Relaxed structures from a DFT study of interstitial H near the interface of amorphous Al2O3 on monolayer MoS2

They can include metastable forms and reference structures, such as a clean host or a free molecule. Learned potentials proposed many of the starting structures, and made any amorphous part.

A periodic cell (Al60H9Mo16O94S32, charge -1), relaxed in r2SCAN+rVV10:
211
Lattice="12.6898 0 0 0 10.9897 0 0 0 19.6064" pbc="T T T"
H 10.35 5.124 0.33
S 11.307 4.573 1.198
S 3.539 1.737 1.54
S 6.702 1.735 1.497
S 9.897 1.71 1.487
S 5.101 4.476 1.513
S 8.252 4.487 1.468
S 0.401 7.22 1.47
S 3.546 7.206 1.51
S 6.692 7.234 1.499
S 9.85 7.26 1.466
S 1.975 9.971 1.534
S 5.132 9.974 1.508
S 8.291 9.978 1.496
S 11.449 9.979 1.517
S 0.352 1.801 1.626
S 1.9 4.44 1.584
Mo 8.294 0.822 3.045
Mo 9.892 3.601 2.973
Mo 8.288 6.314 3.03
Mo 11.45 6.291 2.96
Mo 0.348 9.038 3.045
Mo 1.962 0.81 3.1
Mo 5.135 0.813 3.073
Mo 11.475 0.802 3.089
Mo 3.548 3.564 3.107
Mo 6.705 3.565 3.059
Mo 1.968 6.296 3.074
Mo 5.13 6.304 3.073
Mo 3.563 9.037 3.068
Mo 6.72 9.06 3.064
Mo 9.875 9.064 3.062
Mo 0.405 3.555 3.249
S 3.561 1.714 4.638
S 6.727 1.735 4.62
S 9.879 1.77 4.581
S 5.15 4.477 4.644
S 8.325 4.478 4.582
S 11.428 4.525 4.574
S 0.341 7.201 4.583
S 3.548 7.218 4.633
S 6.728 7.223 4.619
S 9.9 7.205 4.574
S 1.944 9.923 4.587
S 11.468 9.95 4.625
S 5.138 9.969 4.628
S 8.304 9.986 4.62
S 0.369 1.68 4.698
S 2.005 4.515 4.7
H 2.015 10.639 6.573
H 8.396 6.897 6.75
H 9.043 1.803 6.993
H 3.218 2.311 7.303
O 11.415 3.49 7.323
O 2.253 2.621 7.369
O 2.299 10.893 7.468
O 11.675 6.568 7.702
O 8.548 6.863 7.708
O 10.561 9.135 7.676
O 12.36 0.625 7.842
O 9.455 1.594 7.839
O 4.736 2.026 7.79
O 0.771 8.882 7.872
O 6.669 4.542 8.021
Al 11.234 2 8.13
O 3.881 4.778 8.108
Al 12.026 4.873 8.109
O 1.095 5.329 8.068
Al 1.349 1.299 8.234
Al 10.25 7.534 8.185
Al 12.015 9.857 8.222
Al 0.788 7.128 8.298
O 2.752 7.561 8.326
Al 5.273 3.592 8.402
O 4.574 9.878 8.44
Al 2.228 4.05 8.468
Al 2.535 9.362 8.468
Al 7.151 6.061 8.604
O 5.644 7.124 8.588
Al 5.183 0.596 8.691
Al 3.985 6.405 8.764
O 6.854 1.055 9.128
O 0.52 2.752 9.233
Al 8.575 1.388 9.392
Al 5.555 8.715 9.375
O 2.375 1.091 9.674
O 11.595 4.811 9.849
O 10.861 1.92 9.898
O 10.129 7.209 9.897
O 0.265 7.295 10.011
O 12.041 9.889 10.014
O 9.383 0.021 10.17
O 5.287 3.382 10.203
O 2.663 3.758 10.157
O 2.186 9.638 10.244
O 7.625 6.183 10.312
O 6.92 9.33 10.252
O 4.884 0.533 10.507
O 3.737 6.152 10.528
O 8.047 2.557 10.635
Al 11.822 3.239 10.649
Al 1.654 2.388 10.654
Al 11.555 6.38 10.745
Al 11.221 0.276 10.804
Al 6.23 1.912 10.862
O 4.68 8.557 10.898
Al 0.599 8.835 10.91
Al 3.153 0.132 10.954
Al 4.027 4.442 11.115
Al 8.261 10.085 11.101
Al 8.965 7.134 11.317
O 0.136 0.94 11.389
Al 3.45 7.546 11.641
O 0.529 3.246 11.84
Al 6.867 5.597 11.785
Al 5.658 9.938 11.755
O 9.203 8.82 11.855
O 7.085 0.165 12.004
O 10.597 3.505 12.021
O 2.635 1.663 12.143
Al 8.875 3.112 12.058
O 10.263 6.202 12.097
O 1.79 7.92 12.144
O 5.347 4.957 12.301
O 12.596 5.696 12.257
O 12.084 8.419 12.333
O 3.936 10.339 12.429
O 10.653 10.83 12.504
O 5.896 2.271 12.631
O 2.905 4.376 12.646
O 7.741 4.303 12.678
O 7.77 6.785 12.74
Al 0.767 1.544 12.909
Al 10.585 9.118 13.045
Al 1.034 4.428 13.101
Al 10.98 4.916 13.088
Al 0.487 7.163 13.143
O 8.847 1.8 13.206
O 6.24 9.011 13.193
O 4.043 7.125 13.322
Al 7.112 1.238 13.627
Al 3.234 2.699 13.627
Al 10.345 1.05 13.717
Al 6.112 3.808 13.702
O 1.435 0.029 13.773
Al 3.173 10.813 13.88
Al 3.421 5.588 14.022
O 12.026 1.55 14.089
O 1.506 2.851 14.144
Al 8.149 5.716 14.101
O 1.588 5.874 14.151
Al 4.947 8.385 14.177
O 12.213 4.338 14.317
O 9.673 4.78 14.31
O 4.361 3.878 14.504
O 9.487 8.645 14.474
O 3.767 1.283 14.666
O 12.116 7.138 14.679
O 6.907 2.608 14.829
O 6.595 5.245 14.803
Al 7.526 9.133 14.767
O 6.979 10.895 14.812
O 3.704 9.493 14.942
O 11.727 9.747 14.911
Al 0.297 10.926 15.098
O 9.799 0.431 15.223
Al 12.625 2.817 15.396
O 6.065 8.234 15.51
Al 0.087 5.629 15.679
O 8.505 6.557 15.715
O 3.683 5.879 15.81
Al 10.168 7.118 15.764
Al 9.941 4.333 16.04
Al 12.573 8.364 16.006
Al 10.064 9.794 16.035
O 1.198 9.592 16.135
O 10.836 2.807 16.241
O 0.541 1.273 16.258
Al 4.426 4.332 16.285
Al 4.111 1.423 16.42
O 11.039 5.657 16.412
O 8.279 9.614 16.439
O 0.708 4.102 16.495
Al 2.915 9.519 16.519
Al 7.05 2.742 16.597
Al 7.126 5.498 16.59
O 0.995 6.982 16.636
Al 7.099 0.009 16.659
Al 9.884 1.384 16.7
O 3.374 2.99 16.828
O 8.368 4.121 16.784
O 10.927 8.339 16.775
O 5.768 1.307 16.887
O 5.935 4.081 17.047
Al 2.676 6.613 17.117
O 3.034 0.19 17.209
O 8.191 1.431 17.154
Al 5.608 8.068 17.203
O 3.675 8.134 17.328
O 10.605 10.969 17.482
Al 1.996 3.804 17.647
Al 1.389 0.787 17.701
O 6.361 6.636 17.674
O 5.98 9.776 17.703
H 11.376 10.813 18.065
O 2.709 5.263 18.18
H 5.523 10.185 18.449
O 1.544 2.349 18.583
O 0.353 10.735 18.583
H 0.611 10.206 19.341
H 1.035 2.346 19.424

A periodic cell (Al60H9Mo16O94S32, charge -1), relaxed in r2SCAN+rVV10:
211
Lattice="12.6898 0 0 0 10.9897 0 0 0 19.6064" pbc="T T T"
H 7.87 2.32 0.344
S 6.911 1.762 1.216
S 9.955 1.678 1.485
S 1.986 4.403 1.543
S 5.133 4.409 1.488
S 8.355 4.443 1.471
S 11.531 4.427 1.496
S 0.412 7.17 1.496
S 3.586 7.157 1.509
S 6.739 7.168 1.51
S 9.917 7.18 1.497
S 5.163 9.947 1.541
S 8.316 9.889 1.489
S 11.484 9.915 1.525
S 3.619 1.637 1.553
S 0.398 1.682 1.59
S 2.012 9.907 1.555
Mo 8.31 0.782 2.981
Mo 6.766 3.471 2.983
Mo 9.929 3.519 3.038
Mo 11.508 6.26 3.047
Mo 11.5 0.75 3.088
Mo 1.992 0.76 3.104
Mo 0.396 3.522 3.107
Mo 3.574 3.479 3.084
Mo 1.992 6.249 3.066
Mo 5.168 6.228 3.062
Mo 8.335 6.25 3.053
Mo 0.384 8.989 3.068
Mo 3.593 8.965 3.091
Mo 6.732 8.993 3.076
Mo 9.909 9.005 3.066
Mo 5.136 0.721 3.191
S 6.771 1.681 4.592
S 9.877 1.679 4.583
S 1.998 4.432 4.643
S 5.189 4.385 4.602
S 8.318 4.397 4.585
S 11.482 4.455 4.608
S 3.585 7.128 4.634
S 6.752 7.149 4.623
S 0.399 7.161 4.62
S 9.915 7.171 4.61
S 1.979 9.879 4.605
S 8.321 9.941 4.603
S 11.492 9.906 4.634
S 0.385 1.676 4.659
S 3.558 1.669 4.673
S 5.16 9.864 4.681
H 2.003 10.669 6.573
H 8.344 6.985 6.761
H 9.005 1.801 6.991
H 3.191 2.338 7.296
O 11.387 3.516 7.332
O 2.228 2.649 7.371
O 2.275 10.922 7.471
O 11.655 6.589 7.7
O 8.522 6.905 7.711
O 10.544 9.16 7.675
O 12.337 0.653 7.836
O 9.427 1.613 7.836
O 4.717 2.053 7.788
O 0.752 8.906 7.869
O 6.651 4.571 8.023
Al 11.201 2.019 8.126
O 3.864 4.806 8.103
Al 12.008 4.896 8.115
O 1.077 5.354 8.063
Al 1.325 1.327 8.238
Al 10.231 7.559 8.184
Al 11.998 9.883 8.22
Al 0.77 7.153 8.295
O 2.732 7.586 8.323
Al 5.256 3.619 8.397
O 4.55 9.904 8.441
Al 2.213 4.078 8.467
Al 2.518 9.389 8.466
Al 7.131 6.091 8.604
O 5.624 7.152 8.587
Al 5.162 0.623 8.689
Al 3.968 6.432 8.761
O 6.833 1.08 9.129
O 0.501 2.778 9.237
Al 8.554 1.41 9.393
Al 5.535 8.743 9.374
O 2.354 1.117 9.675
O 10.839 1.942 9.894
O 11.58 4.834 9.853
O 10.114 7.23 9.896
O 0.248 7.32 10.008
O 12.024 9.916 10.011
O 9.363 0.043 10.171
O 5.269 3.408 10.2
O 2.647 3.786 10.155
O 2.167 9.664 10.242
O 7.609 6.209 10.312
O 6.901 9.356 10.251
O 4.865 0.561 10.506
O 3.721 6.178 10.525
O 8.029 2.581 10.635
Al 11.807 3.257 10.647
Al 1.64 2.418 10.654
Al 11.54 6.403 10.746
Al 11.2 0.3 10.804
Al 6.21 1.938 10.858
O 4.662 8.583 10.898
Al 0.582 8.86 10.907
Al 3.135 0.157 10.952
Al 4.012 4.469 11.113
Al 8.242 10.107 11.101
Al 8.95 7.156 11.316
O 0.11 0.968 11.39
Al 3.434 7.571 11.64
O 0.514 3.271 11.84
Al 6.852 5.622 11.784
Al 5.64 9.961 11.756
O 9.185 8.842 11.853
O 7.068 0.187 12.006
O 10.582 3.526 12.02
O 2.618 1.688 12.142
Al 8.859 3.134 12.057
O 10.247 6.225 12.097
O 1.774 7.945 12.143
O 5.332 4.983 12.299
O 12.581 5.721 12.256
O 12.067 8.443 12.329
O 3.92 10.365 12.427
O 10.635 10.852 12.504
O 5.88 2.295 12.628
O 2.889 4.401 12.643
O 7.725 4.327 12.676
O 7.756 6.808 12.74
Al 0.75 1.569 12.908
Al 10.567 9.14 13.041
Al 1.018 4.453 13.1
Al 10.964 4.937 13.086
Al 0.472 7.189 13.141
O 8.832 1.821 13.204
O 6.224 9.034 13.193
O 4.027 7.149 13.321
Al 7.096 1.261 13.624
Al 3.22 2.723 13.624
Al 10.33 1.074 13.717
Al 6.098 3.832 13.697
O 1.42 0.054 13.772
Al 3.158 10.837 13.88
Al 3.406 5.612 14.021
O 12.011 1.574 14.09
O 1.491 2.875 14.143
Al 8.135 5.738 14.1
O 1.573 5.899 14.15
Al 4.933 8.408 14.178
O 12.199 4.363 14.314
O 9.658 4.8 14.309
O 4.349 3.902 14.497
O 9.473 8.67 14.472
O 3.755 1.308 14.663
O 12.105 7.167 14.676
O 6.894 2.632 14.824
O 6.58 5.268 14.802
Al 7.512 9.157 14.767
O 6.966 10.919 14.812
O 3.689 9.516 14.94
O 11.714 9.773 14.912
Al 0.283 10.953 15.098
O 9.786 0.457 15.226
Al 12.612 2.843 15.395
O 6.05 8.262 15.512
Al 0.074 5.655 15.675
O 8.491 6.581 15.713
O 3.669 5.9 15.809
Al 10.153 7.143 15.764
Al 9.93 4.358 16.039
Al 12.56 8.39 16.004
Al 10.053 9.819 16.033
O 1.185 9.62 16.137
O 10.825 2.832 16.242
O 0.527 1.298 16.26
Al 4.422 4.357 16.276
Al 4.102 1.448 16.417
O 11.027 5.684 16.405
O 8.268 9.639 16.439
O 0.697 4.128 16.49
Al 2.903 9.544 16.518
Al 7.04 2.766 16.591
Al 7.115 5.523 16.59
O 0.983 7.009 16.632
Al 7.086 0.032 16.66
Al 9.874 1.41 16.701
O 3.367 3.019 16.82
O 8.356 4.143 16.781
O 10.914 8.364 16.774
O 5.759 1.334 16.883
O 5.925 4.103 17.046
Al 2.663 6.638 17.116
O 3.025 0.216 17.203
O 8.181 1.455 17.158
Al 5.596 8.093 17.206
O 3.663 8.158 17.326
O 10.598 0.005 17.483
Al 1.989 3.832 17.636
Al 1.382 0.809 17.697
O 6.346 6.659 17.672
O 5.968 9.801 17.707
H 11.361 10.834 18.072
O 2.687 5.292 18.183
H 5.539 10.196 18.477
O 1.542 2.376 18.571
O 0.362 10.757 18.598
H 0.639 10.211 19.338
H 1.059 2.368 19.424

A periodic cell (Al60H9Mo16O94S32, net moment 1 μB), relaxed in r2SCAN+rVV10:
211
Lattice="12.6898 0 0 0 10.9897 0 0 0 19.6064" pbc="T T T"
S 3.6 1.714 1.495
S 6.771 1.715 1.485
S 9.936 1.716 1.497
S 1.999 4.461 1.507
S 5.18 4.46 1.49
S 8.353 4.466 1.486
S 11.531 4.466 1.489
S 0.425 7.212 1.482
S 3.605 7.197 1.489
S 6.767 7.206 1.498
S 9.931 7.217 1.493
S 2.025 9.949 1.519
S 5.191 9.949 1.489
S 11.495 9.95 1.516
S 8.352 9.951 1.496
S 0.393 1.72 1.58
Mo 5.181 0.793 3.041
Mo 8.348 0.795 3.046
Mo 6.769 3.551 3.043
Mo 9.939 3.562 3.044
Mo 2.009 6.297 3.044
Mo 8.351 6.289 3.045
Mo 11.526 6.3 3.035
Mo 0.403 9.031 3.047
Mo 3.618 9.022 3.046
Mo 2.022 0.803 3.06
Mo 11.501 0.78 3.073
Mo 3.596 3.545 3.05
Mo 0.413 3.572 3.079
Mo 5.184 6.282 3.051
Mo 6.771 9.037 3.052
Mo 9.93 9.039 3.064
S 0.418 1.715 4.62
S 3.609 1.711 4.599
S 6.764 1.716 4.599
S 9.927 1.73 4.597
S 2.018 4.477 4.612
S 5.185 4.452 4.606
S 8.353 4.461 4.604
S 11.514 4.496 4.595
S 0.422 7.205 4.601
S 3.6 7.199 4.606
S 6.77 7.204 4.608
S 9.94 7.204 4.603
S 2.01 9.934 4.571
S 11.521 9.943 4.622
S 5.187 9.957 4.603
S 8.347 9.959 4.615
H 1.978 10.683 6.588
H 8.353 6.975 6.769
H 8.875 1.618 6.929
H 3.183 2.295 7.31
O 11.407 3.476 7.3
O 2.224 2.624 7.378
O 2.231 10.917 7.497
O 11.663 6.517 7.732
O 8.532 6.882 7.717
O 10.544 9.11 7.72
O 12.295 0.631 7.834
O 9.35 1.548 7.761
O 4.718 2.054 7.802
O 0.731 8.876 7.898
Al 11.108 1.973 8.034
O 6.683 4.555 8.008
O 3.908 4.817 8.055
O 1.091 5.324 8.071
Al 12.03 4.812 8.163
Al 10.245 7.497 8.2
Al 11.985 9.864 8.249
Al 1.274 1.331 8.264
Al 0.748 7.115 8.306
O 2.731 7.577 8.328
Al 5.287 3.616 8.392
Al 2.279 4.092 8.407
O 4.552 9.917 8.414
Al 2.484 9.374 8.469
Al 7.138 6.076 8.602
O 5.637 7.147 8.565
Al 5.187 0.621 8.686
Al 3.983 6.433 8.744
O 6.849 1.101 9.148
O 0.492 2.742 9.272
Al 5.519 8.742 9.335
Al 8.598 1.437 9.402
O 2.299 1.105 9.71
O 10.69 1.932 9.789
O 11.597 4.718 9.898
O 10.121 7.139 9.906
O 0.225 7.279 10.026
O 2.711 3.812 10.099
O 12.025 9.931 10.055
O 9.326 0.003 10.171
O 5.307 3.44 10.206
O 6.866 9.36 10.228
O 7.588 6.183 10.323
O 2.145 9.646 10.251
O 4.856 0.571 10.498
O 3.748 6.178 10.513
Al 1.713 2.499 10.64
O 8.033 2.574 10.662
Al 11.832 3.062 10.668
Al 11.542 6.297 10.747
Al 11.076 0.269 10.794
Al 3.13 0.145 10.939
Al 6.223 1.945 10.851
O 4.636 8.595 10.855
Al 0.557 8.819 10.917
Al 4.044 4.481 11.111
Al 8.201 10.073 11.087
Al 8.95 7.086 11.304
O 12.497 1.175 11.412
Al 3.412 7.585 11.601
Al 5.62 9.952 11.721
O 0.587 3.306 11.843
Al 6.847 5.599 11.804
O 9.151 8.787 11.803
O 7.052 0.17 12.003
O 2.588 1.674 12.135
Al 8.872 3.111 12.079
O 10.61 3.435 12.057
O 10.236 6.154 12.115
O 1.753 7.931 12.141
O 12.579 5.71 12.292
O 5.325 4.98 12.35
O 12.05 8.436 12.37
O 3.91 10.349 12.408
O 10.564 10.803 12.534
O 5.866 2.289 12.636
O 2.913 4.38 12.633
O 7.73 4.303 12.69
O 7.766 6.779 12.757
Al 0.708 1.608 12.88
Al 10.498 9.086 12.981
Al 1.05 4.466 13.112
Al 10.986 4.869 13.091
O 8.814 1.79 13.22
Al 0.466 7.182 13.163
O 6.231 9.019 13.16
O 4.033 7.16 13.255
Al 7.082 1.234 13.594
Al 3.224 2.716 13.642
O 1.382 0.047 13.71
Al 10.316 1.049 13.736
Al 6.072 3.816 13.732
Al 3.128 10.816 13.848
Al 3.477 5.603 13.975
O 11.998 1.556 14.13
Al 8.171 5.676 14.084
Al 4.935 8.387 14.143
O 1.495 2.86 14.159
O 1.607 5.892 14.164
O 12.226 4.352 14.343
O 9.678 4.715 14.323
O 9.447 8.695 14.454
O 3.766 1.268 14.642
O 4.322 3.9 14.558
O 12.112 7.165 14.724
Al 7.521 9.117 14.698
O 6.892 2.581 14.834
O 6.622 5.228 14.808
O 6.957 10.89 14.796
O 3.703 9.504 14.912
O 11.692 9.809 15.027
Al 0.292 10.956 15.083
O 9.741 0.498 15.287
Al 12.655 2.835 15.401
O 6.066 8.248 15.481
Al 0.089 5.64 15.695
O 3.786 6.027 15.706
O 8.54 6.52 15.713
Al 10.19 7.099 15.801
Al 12.56 8.401 16.043
Al 10.045 9.802 16.037
Al 9.927 4.339 16.062
O 1.223 9.596 16.09
O 0.563 1.282 16.266
O 10.872 2.844 16.31
Al 4.141 1.408 16.384
Al 4.287 4.438 16.433
O 11.045 5.645 16.436
O 8.257 9.626 16.441
O 0.72 4.117 16.524
Al 2.93 9.527 16.493
Al 6.961 2.809 16.561
Al 7.108 5.508 16.571
Al 7.001 10.895 16.608
Al 10.02 1.395 16.739
O 1.002 6.981 16.675
O 3.364 2.915 16.81
O 8.333 4.075 16.789
O 10.897 8.343 16.803
O 5.825 1.308 16.892
O 5.872 4.114 17.041
Al 2.715 6.648 17.003
O 3.075 0.18 17.197
Al 5.585 8.046 17.166
O 8.253 1.44 17.35
O 3.679 8.151 17.32
Al 2.014 3.739 17.622
O 10.595 10.965 17.561
Al 1.428 0.769 17.692
O 6.367 6.645 17.662
O 5.927 9.764 17.679
O 2.99 5.155 17.88
H 11.412 10.784 18.079
H 8.183 1.474 18.32
H 5.499 10.138 18.462
O 0.387 10.69 18.54
O 1.559 2.327 18.594
H 0.623 10.201 19.333
H 1.031 2.315 19.426

A periodic cell (Al60H9Mo16O94S32, net moment 1 μB), relaxed in r2SCAN+rVV10:
211
Lattice="12.6898 0 0 0 10.9897 0 0 0 19.6064" pbc="T T T"
S 3.829 1.471 1.525
S 7.01 1.472 1.548
S 2.239 4.211 1.55
S 5.421 4.212 1.533
S 11.761 4.213 1.545
S 0.654 6.96 1.515
S 3.843 6.956 1.511
S 7.012 6.962 1.535
S 2.25 9.708 1.519
S 5.425 9.715 1.528
S 0.624 1.466 1.609
S 10.167 1.474 1.579
S 8.594 4.216 1.55
S 10.174 6.973 1.562
S 8.594 9.721 1.551
S 11.732 9.715 1.553
Mo 2.25 0.548 3.085
Mo 11.746 0.541 3.128
Mo 5.412 0.556 3.089
Mo 8.581 0.555 3.121
Mo 0.657 3.315 3.125
Mo 3.831 3.3 3.093
Mo 7 3.304 3.104
Mo 10.178 3.308 3.117
Mo 5.417 6.043 3.084
Mo 8.592 6.05 3.1
Mo 2.251 6.055 3.072
Mo 11.764 6.054 3.093
Mo 0.649 8.792 3.065
Mo 3.842 8.784 3.071
Mo 7.005 8.799 3.09
Mo 10.169 8.797 3.119
S 3.828 1.463 4.639
S 2.258 4.245 4.646
S 11.766 4.241 4.644
S 0.671 6.972 4.633
S 3.834 6.962 4.635
S 6.995 6.967 4.644
S 2.246 9.679 4.595
S 5.411 9.71 4.64
S 0.665 1.464 4.662
S 6.985 1.473 4.664
S 10.17 1.474 4.677
S 5.41 4.218 4.652
S 8.584 4.221 4.667
S 10.177 6.963 4.661
S 8.578 9.708 4.671
S 11.77 9.691 4.663
H 1.851 10.611 6.542
H 8.239 7.036 6.782
H 3.258 2.372 7.253
H 9.202 2.508 7.269
O 2.277 2.667 7.259
O 11.308 3.623 7.319
O 2.259 10.928 7.359
O 11.632 6.651 7.641
O 10.512 9.197 7.619
O 4.711 2.086 7.741
O 8.472 6.943 7.718
O 12.327 0.697 7.794
O 0.718 8.959 7.804
O 9.485 1.85 7.914
O 6.632 4.601 8.029
O 1.052 5.394 8.011
Al 1.356 1.349 8.124
O 3.824 4.82 8.076
Al 11.98 4.977 8.117
Al 0.754 7.205 8.249
Al 10.201 7.595 8.16
Al 11.963 9.94 8.184
Al 11.365 2.169 8.259
O 2.703 7.625 8.255
Al 5.224 3.651 8.399
Al 2.15 4.069 8.419
Al 2.5 9.429 8.425
O 4.507 9.952 8.39
Al 7.086 6.125 8.641
O 5.575 7.175 8.559
Al 5.131 0.667 8.687
Al 3.911 6.449 8.738
O 0.494 2.796 9.024
O 6.789 1.177 9.126
Al 5.477 8.776 9.332
Al 8.505 1.532 9.377
O 2.335 1.152 9.59
O 10.073 7.235 9.85
O 11.543 4.923 9.85
O 0.221 7.373 9.948
O 10.928 2.052 10.017
O 11.966 9.968 9.968
O 9.338 0.161 10.1
O 2.553 3.786 10.116
O 5.202 3.427 10.189
O 6.824 9.457 10.178
O 2.115 9.707 10.178
O 7.537 6.276 10.352
O 4.812 0.581 10.492
O 3.636 6.197 10.489
Al 1.507 2.403 10.579
O 8.002 2.634 10.682
Al 11.191 0.369 10.796
Al 11.611 3.468 10.818
Al 11.509 6.523 10.769
O 4.601 8.615 10.845
Al 3.055 0.203 10.921
Al 6.176 1.984 10.876
Al 0.543 8.905 10.868
Al 8.188 10.206 11.002
Al 3.937 4.482 11.085
O 0.19 0.92 11.336
Al 8.895 7.215 11.28
Al 3.377 7.601 11.598
O 9.155 8.917 11.65
Al 5.553 10.046 11.685
O 0.408 3.27 11.798
Al 6.81 5.703 11.863
O 7.01 0.267 11.959
O 2.547 1.7 12.101
O 10.446 3.692 12.126
O 10.202 6.361 12.106
O 1.721 8.005 12.093
Al 8.766 3.183 12.152
O 12.52 5.731 12.221
O 11.988 8.421 12.218
O 5.26 5.059 12.288
O 3.821 10.385 12.387
O 10.58 10.929 12.459
O 5.799 2.358 12.628
O 2.849 4.365 12.594
O 7.626 4.367 12.693
O 7.727 6.903 12.79
Al 0.716 1.573 12.89
Al 10.479 9.182 12.919
Al 0.951 4.466 13.085
Al 0.461 7.191 13.104
O 6.092 9.129 13.14
Al 10.871 5.127 13.178
O 8.769 1.845 13.3
O 3.963 7.181 13.272
Al 6.989 1.342 13.624
Al 3.174 2.758 13.571
Al 6.065 3.932 13.706
O 1.322 0.07 13.773
Al 10.252 1.05 13.782
Al 3.057 10.876 13.837
O 11.934 1.59 14.029
Al 3.372 5.627 13.971
O 1.582 5.909 14.036
O 1.418 2.894 14.102
Al 4.796 8.474 14.12
O 9.115 9.021 14.166
O 12.108 4.409 14.328
Al 8.116 6.023 14.283
O 9.556 4.972 14.372
O 4.301 3.955 14.478
O 3.687 1.341 14.612
O 12.122 7.098 14.592
Al 7.325 9.278 14.61
O 11.571 9.669 14.692
O 6.825 0.024 14.793
O 6.801 2.707 14.834
O 6.553 5.382 14.842
O 3.535 9.537 14.897
Al 0.104 10.922 15.032
O 9.938 0.429 15.4
Al 12.491 2.849 15.367
O 5.931 8.31 15.439
Al 12.591 5.665 15.723
Al 9.806 9.647 15.699
O 3.566 5.921 15.796
Al 12.369 8.337 15.866
Al 9.823 4.401 16.041
O 8.415 6.687 15.971
O 0.966 9.608 16.079
O 0.339 1.264 16.232
O 10.705 2.872 16.163
Al 4.335 4.388 16.252
Al 3.996 1.47 16.369
O 8.138 9.673 16.39
O 0.587 4.123 16.468
Al 2.693 9.553 16.452
Al 6.979 0.071 16.627
Al 6.952 2.808 16.596
O 10.935 5.665 16.629
O 0.833 7.006 16.637
Al 6.989 5.571 16.662
O 10.751 8.46 16.712
Al 9.83 1.462 16.817
O 3.275 3.048 16.786
O 8.259 4.183 16.826
O 5.645 1.371 16.887
O 2.888 0.234 17.113
O 8.086 1.472 17.116
O 5.823 4.141 17.062
Al 2.526 6.653 17.081
Al 9.799 7.001 17.064
Al 5.432 8.144 17.123
O 3.502 8.199 17.273
Al 1.892 3.851 17.587
Al 1.248 0.802 17.654
O 6.132 6.716 17.687
O 5.844 9.844 17.652
O 10.63 0.601 18.11
O 2.543 5.319 18.183
H 5.241 10.324 18.23
O 1.45 2.389 18.526
H 9.29 6.899 18.581
H 12.285 10.706 18.662
H 10.025 0.226 18.756
O 0.562 10.686 18.768
H 0.91 2.397 19.331
